[HSE12s] MgCdZnS3 in R3m, +2% uniaxial strain along [11-20]: calculated E_gap = 2.92 eV
[r2SCAN+rVV10] ordered CdSe0.75Te0.25 in R-3m: cell volume per atom = 23.8 Å3/atom
[PBEsol] AgRuZn2 in P4/mmm, lattice fixed to that of RuCuZn2: out-of-plane (c-axis) ρλ product = 16.91 10⁻¹⁶ Ω m²
[HISS] KNa2Au3SbP in R3m: calculated minimum vertical band gap = 1.147 eV
[r2SCAN] CsCuMgSe2 in Cmme: cell volume per atom = 29.0 Å3/atom
[HSE06] CuLi5O4 in C2/m, (100) in-plane biaxial strain of -0.5%: softest optical mode frequency at q = 0 (negative if unstable) = 263.0 cm^-1
[r2SCAN] Co2NiGe2 in R3m (remark: without LO-TO splitting): maximum zone-center phonon frequency (no LO-TO splitting) = 280 cm^-1
[SOGGA] Cd2OTe in Pnma (remark: without LO-TO splitting): maximum zone-center phonon frequency (no LO-TO splitting) = 459 cm^-1